First-principles data

We ran r²SCAN+rVV10 on Pca2₁ HfO2 with Zr on 75% of cation sites, the dopants filling neighbouring cation planes one after another along a (zero stress, Zr24Hf8O64 supercell, homogeneous switching with the polar and spacer layers exchanging roles) (remark: another path to the same state is lower) and found that its transition-state cell volume normalised by the number of cation sites is 36.09 Å^3 and its calculated electronic band gap (at the transition state) is 5.17 eV.
When O-deficient antipolar orthorhombic (Pbca) Hf0.5Zr0.5O2 with 1.56% of the O sites vacant, uncompensated (lattice-matched to the polar phase's (001) plane under -2% biaxial strain, own minimum-energy orientation, cation disorder from a single Hf16Zr16O63 SQS) is calculated with r²SCAN+rVV10, the volume per cation is 33.30 Å^3 and the in-plane film stress, averaged over the two in-plane directions (tensile > 0) is 0.9 GPa.
We ran r²SCAN+rVV10 on the polar Pca2₁ phase of HfO2 with 6.25 cat.% Ta and N on 3.12% of anion sites (stress-free, one SQS (Hf30Ta2O62N2), homogeneous switching, polar layers become spacers and spacers become polar) and found that its transition-state cell volume normalised by the number of cation sites is 35.02 Å^3 and its calculated electronic band gap (at the transition state) is 4.34 eV.
When Ti-doped polar orthorhombic Hf0.5Zr0.5O2 (Pca2₁) with Ti on 6.25% of cation sites (lattice-matched to the polar phase's (001) plane under +2% biaxial strain, own minimum-energy orientation, cation disorder from a single Hf15Zr15Ti2O64 SQS) is calculated with r²SCAN+rVV10, the volume per cation is 34.03 Å^3 and the in-plane film stress, averaged over the two in-plane directions (tensile > 0) is 5.3 GPa.
When antipolar orthorhombic (Pbca) ZrO2 with Ge on 6.25% of the cation sites (clamped to the polar phase's (001) plane at 0% biaxial strain, in its own lowest orientation, one quasi-random Zr30Ge2O64 cell) is calculated with r²SCAN+rVV10, the volume per cation is 33.41 Å^3 and the in-plane film stress, averaged over the two in-plane directions (tensile > 0) is 1.8 GPa.
When ZrO2 + 6.25 at.% Y (cation basis), orthorhombic Pbca, antipolar, with 1.56% of O sites empty to balance the dopant charge (lattice-matched to the polar phase's (001) plane under -1% biaxial strain, own minimum-energy orientation, cation disorder from a single Zr30Y2O63 SQS) is calculated with r²SCAN+rVV10, the volume per cation is 33.73 Å^3 and the in-plane film stress, averaged over the two in-plane directions (tensile > 0) is -3.0 GPa.
We ran r²SCAN+rVV10 on monoclinic (P21/c) Hf0.5Zr0.5O2 with Ba on 3.12% of the cation sites and compensating vacancies on 1.56% of the O sites (clamped to the polar phase's (001) plane at +1% biaxial strain, in its own lowest orientation, one quasi-random Zr16Hf15BaO63 cell) and found that its volume per cation is 35.07 Å^3 and its in-plane film stress, averaged over the two in-plane directions (tensile > 0) is 3.3 GPa.
When GaN (wurtzite), Lu content 33.3% of cation sites (unstressed, one Ga32Lu16N48 SQS, +P to −P along the lowest unconstrained path located, 48 f.u. switched) is calculated with r²SCAN+rVV10, the transition-state cell volume normalised by the number of cation sites is 26.01 Å^3, the (c/a)_TS is 1.559 and the calculated electronic band gap (at the transition state) is 2.04 eV.
We ran r²SCAN+rVV10 on planar-constrained hexagonal h-GaN with 16.7% of the cations replaced by Gd (εxx = εyy = -1% referred to the wurtzite phase's (0001) plane, one SQS realization, Ga40Gd8N48) and found that its volume per cation is 24.81 Å^3, its axial ratio c/a is 1.658 and its in-plane film stress, averaged over the two in-plane directions (tensile > 0) is -15.7 GPa.
We ran r²SCAN+rVV10 on polar orthorhombic (Pca21) Hf0.5Zr0.5O2 with Ge on 6.25% of the cation sites ((111) film at -1% biaxial strain, one quasi-random Hf15Zr15Ge2O64 cell, uniform polarization reversal with oxygen crossing the cation planes, through Pbcm) and found that its transition-state cell volume normalised by the number of cation sites is 32.32 Å^3 and its calculated electronic band gap (at the transition state) is 4.15 eV.
We ran r²SCAN+rVV10 on polar orthorhombic (Pca21) HfO2 with Si on 6.25% of the cation sites ((111) film at 0% biaxial strain, one quasi-random Hf30Si2O64 cell, uniform polarization reversal with oxygen crossing the cation planes, through Pbcm) and found that its transition-state cell volume normalised by the number of cation sites is 32.65 Å^3 and its calculated electronic band gap (at the transition state) is 4.64 eV.
We ran r²SCAN+rVV10 on polar orthorhombic (Pca21) ZrO2 with Mg on 3.12% of the cation sites and compensating vacancies on 1.56% of the O sites ((001) film, 0% biaxial strain, Zr31MgO63 SQS cell, homogeneous polarization switching with polar and spacer layers interchanged) and found that its transition-state cell volume normalised by the number of cation sites is 33.94 Å^3 and its calculated electronic band gap (at the transition state) is 4.30 eV.
We ran r²SCAN+rVV10 on wurtzite GaN with 16.7% Be and 16.7% Zr on the cation sublattice (zero pressure, one Ga32Be8Zr8N48 SQS) and found that its volume per cation is 22.63 Å^3, its axial ratio c/a is 1.584 and its u_avg (wurtzite internal parameter) is 0.3843.
We ran r²SCAN+rVV10 on non-polar orthorhombic (Pbcn) HfO2 with Ce on 6.25% of the cation sites (clamped to the polar phase's (001) plane at -2% biaxial strain, in its own lowest orientation, one quasi-random Hf30Ce2O64 cell) and found that its volume per cation is 36.40 Å^3 and its in-plane film stress, averaged over the two in-plane directions (tensile > 0) is -2.8 GPa.
We ran r²SCAN+rVV10 on zinc-blende Al0.75Sc0.25N co-doped with 4.17% Be on the cation sublattice and 4.17% O on the anion sublattice (zero pressure, one Al34Sc12Be2N46O2 SQS) and found that its volume per cation is 22.44 Å^3.
We ran r²SCAN+rVV10 on GaN (wurtzite), Sc content 16.7% of cation sites ((0001)-oriented film at +2% biaxial strain, single Ga40Sc8N48 special quasirandom structure) and found that its volume per cation is 24.12 Å^3, its axial ratio c/a is 1.551, its u_avg (wurtzite internal parameter) is 0.3874 and its in-plane film stress, averaged over the two in-plane directions (tensile > 0) is 6.9 GPa.
When wurtzite AlN with 25% Mg and 12.5% Ta on the cation sublattice (Al30Mg12Ta6N48 SQS (one configuration), (0001) film strained biaxially by 0%, homogeneous +P to -P or reverse switching through the layered hexagonal structure) is calculated with r²SCAN+rVV10, the transition-state cell volume normalised by the number of cation sites is 20.02 Å^3, the (c/a)_TS is 1.388 and the calculated electronic band gap (at the transition state) is 0.93 eV.
We ran r²SCAN+rVV10 on wurtzite AlN with 33.3% Zn and 16.7% Ta on the cation sublattice (stress-free, one Al24Zn16Ta8N48 SQS, homogeneous ferroelectric reversal along the path through the layered-hexagonal nonpolar reference) and found that its transition-state cell volume normalised by the number of cation sites is 21.75 Å^3, its (c/a)_TS is 1.303 and its calculated electronic band gap (at the transition state) is 1.50 eV.
We ran r²SCAN+rVV10 on polar orthorhombic (Pca21) ZrO2 with Zn on 6.25% of the cation sites and compensating vacancies on 3.12% of the O sites (zero pressure, one Zr30Zn2O62 SQS) and found that its volume per cation is 33.85 Å^3 and its mean anion polar displacement (fluorite reference) is 0.239 Å.
We ran r²SCAN+rVV10 on polar orthorhombic (Pca21) HfO2 with Sr on 3.12% of the cation sites and compensating vacancies on 1.56% of the O sites ((111) film at -1% biaxial strain, one quasi-random Hf31SrO63 cell, uniform polarization reversal with the polar and spacer layers swapping roles) and found that its transition-state cell volume normalised by the number of cation sites is 33.34 Å^3 and its calculated electronic band gap (at the transition state) is 4.44 eV.
When zinc blende AlN with Lu on 16.7% of the cation sites (stress-free, one quasi-random Al40Lu8N48 cell) is calculated with r²SCAN+rVV10, the volume per cation is 22.56 Å^3.
We ran r²SCAN+rVV10 on wurtzite AlN with Ca on 4.17% of the cation sites and Si on 4.17% of the cation sites (stress-free, one quasi-random Al44Ca2Si2N48 cell) and found that its volume per cation is 21.11 Å^3, its axial ratio c/a is 1.601 and its u_avg (wurtzite internal parameter) is 0.3818.
We ran r²SCAN+rVV10 on antipolar orthorhombic (Pbca) ZrO2 with Ge on 12.5% of the cation sites, with the dopants filling adjacent cation planes in turn, normal to the polar phase's a axis (fully relaxed Zr28Ge4O64 supercell) and found that its volume per cation is 33.22 Å^3.
When antipolar orthorhombic (Pbca) ZrO2 with Mo on 12.5% of the cation sites and compensating vacancies on 6.25% of the cation sites (stress-free, one quasi-random Zr26Mo4O64 cell) is calculated with r²SCAN+rVV10, the volume per cation is 33.09 Å^3.
We ran r²SCAN+rVV10 on polar orthorhombic (Pca21) ZrO2 with Gd on 18.8% of the cation sites and compensating vacancies on 4.69% of the O sites (zero pressure, one Zr26Gd6O61 SQS) (remark: the polar phase is strongly distorted; a more distorted form of the stress-free polar phase is lower) and found that its volume per cation is 34.97 Å^3 and its mean anion polar displacement (fluorite reference) is 0.189 Å.
When Ca/Mo co-doped tetragonal ZrO2 (P42/nmc) with 3.12% Ca and 3.12% Mo on the cation sites (zero pressure, one Zr30CaMoO64 SQS) is calculated with r²SCAN+rVV10, the volume per cation is 33.74 Å^3.
When Ce-doped polar orthorhombic ZrO2 (Pca2₁) with Ce on 6.25% of cation sites ((111) film, -1% biaxial strain, Zr30Ce2O64 SQS cell, homogeneous polarization switching with polar and spacer layers interchanged) is calculated with r²SCAN+rVV10, the transition-state cell volume normalised by the number of cation sites is 34.20 Å^3 and the calculated electronic band gap (at the transition state) is 2.61 eV.
We ran r²SCAN+rVV10 on tetragonal (P42/nmc) ZrO2 with B on 12.5% of the cation sites and compensating vacancies on 3.12% of the O sites (stress-free, one quasi-random Zr28B4O62 cell) (remark: the tetragonal cell is distorted, and is tetragonal only on average) and found that its volume per cation is 33.15 Å^3.
We ran r²SCAN+rVV10 on polar orthorhombic Hf0.5Zr0.5O2 with both Ge substitution (6.25% of cation sites) and uncompensated O-site vacancies (3.12% of O sites) (zero pressure, single Hf15Zr15Ge2O62 SQS realization, uniform (no nucleation or domain walls) switching via Pbcm with through-plane O displacement past the cations) and found that its transition-state cell volume normalised by the number of cation sites is 33.00 Å^3 and its calculated electronic band gap (at the transition state) is 3.00 eV.
We ran r²SCAN+rVV10 on polar orthorhombic (Pca21) ZrO2 with Gd on 6.25% of the cation sites and compensating vacancies on 1.56% of the O sites ((111) film, 0% biaxial strain, Zr30Gd2O63 SQS cell, homogeneous polarization switching via the tetragonal phase) (remark: 4f levels left out) and found that its transition-state cell volume normalised by the number of cation sites is 34.37 Å^3 and its calculated electronic band gap (at the transition state) is 4.19 eV.
When wurtzite Al0.75Sc0.25N with La on 16.7% of the cation sites ((0001) film at -1% biaxial strain, one quasi-random Al28Sc12La8N48 cell) is calculated with r²SCAN+rVV10, the volume per cation is 25.27 Å^3, the axial ratio c/a is 1.580, the u_avg (wurtzite internal parameter) is 0.3882 and the in-plane film stress, averaged over the two in-plane directions (tensile > 0) is -2.3 GPa.
When polar orthorhombic (Pca21) Hf0.5Zr0.5O2 with La on 6.25% of the cation sites and compensating vacancies on 1.56% of the O sites ((001) film, -2% biaxial strain, Hf15Zr15La2O63 SQS cell, homogeneous polarization switching via the tetragonal phase) is calculated with r²SCAN+rVV10 (remark: the tetragonal structure is distorted), the transition-state cell volume normalised by the number of cation sites is 33.36 Å^3 and the calculated electronic band gap (at the transition state) is 4.36 eV.